1. Ba₂LiO₆Pt (space group Fm-3m): LAK near-Fermi-level density of states (DOS, window half-width ≈ 0.4 eV) 0.710 states/eV per atom
2. BaCaLa (space group P4/nmm): r2SCAN near-Fermi-level density of states (DOS, window half-width ≈ 0.2 eV) 1.318 states/eV per atom
3. GaN₂Sc (space group R-3m): r2SCAN formation energy from the elements -1.18 eV per atom
4. Ba₄CaGe₄Mg₃ (space group Pm): r2SCAN atomic volume 29.7 Å³/atom
5. YBr₃ (yttrium(III) bromide), V_Y⁰ in a sheet, 32-atom host supercell: PBEsol net spin magnetic moment per cell 3 μ_B, maximum local spin moment 0.416 μ_B
6. BPt₃ (space group P222₁), V_Pt⁰ (site 2 of 3), 32-atom host supercell: r2SCAN maximum displacement of a host atom from its unrelaxed position 0.107 Å
7. GaPRb (010) surface (space group C2/m), 7.9 Å thick: N12-SX calculated band-gap energy 1.06 eV
8. Ge₂SiTi₃Zr₃ (space group P31m): LDA near-Fermi-level density of states (DOS, window half-width ≈ 0.4 eV) 0.754 states/eV per atom
9. Pt₂Si₂TiZr (space group P-4m2), Ge_Si (site 2 of 2), 1 out of 8: r2SCAN+rVV10 substitution energy E_sub 0.04 eV
10. SnGe3STe2Se (space group P1): SevenNet-l3i5 (machine-learned potential) θ_D from elastic constants 167.9 K
11. SSeZr₂ (space group Imma): r2SCAN mean Se–neighbor distance (6 nearest neighbors) 2.792 Å
12. Ag₅Mg (space group Amm2): r2SCAN unit-cell edge length a 4.755 Å, lattice constant b 8.721 Å, unit-cell edge length c 5.039 Å, theoretical density 8.959 g/cc, mean NN distance 2.907 Å, mean Mg–neighbor distance (12 nearest neighbors) 2.909 Å
13. Sr3SSe2 (space group Immm), (010) surface, 9.2 Å film: rSCAN (remark: doubtful: it includes the strain energy of another functional's geometry) surface formation energy 0.41 J m⁻²
14. Hf₂SSe₇Ti₂ (space group P3m1), Sc_Ti (site 2 of 2), dopant: Sc, 25%: rMS-RPBEl (remark: doubtful: the average over energy may be far from the value at the Fermi level itself, and can even change the other way) near-Fermi-level density of states (DOS, window half-width ≈ 0.4 eV) 0.211 states/eV per atom
15. Ga₂Lu₃Ni₂Sc (space group I4mm): r2SCAN formation energy from the elements -0.55 eV per atom
16. AgIn₄Y₅ (space group P4/mmm): HSE06 near-Fermi-level density of states (DOS, window half-width ≈ 0.2 eV) 0.481 states/eV per atom